Simulation summary

Pd$_{2}$AgSn$_{2}$ [P3m1] by r2SCAN => mean atomic volume 19.4 Å³ per atom
AgCu$_{3}$O$_{2}$ [R$\bar{3}$m] by PBEsol => mean atomic volume 13.8 Å³ per atom